First-principles data

In experiments on BP (F-43m), the electron mass is 0.67 m_e (zincblende, 300 K). LDA+SOC predicts that cubic boron phosphide has an electron effective mass m* of 0.31 m0.
PBEsol predicts that the ruthenium nickel germanide RuNiGe2 (space group P21) has a V/N of 13.3 A^3/atom.
SevenNet-l3i5 (machine-learned potential) gives TiSn3S4Se4 (space group C2/m) (remark: without LO-TO splitting) a highest Γ-point phonon frequency of 287 cm-1.
MACE-MPA-0 (machine-learned potential) gives the potassium strontium antimonide K5Sr2Sb3 (space group I4/mmm) a softest optical mode frequency at q = 0 (negative if unstable) of 35.09 cm-1.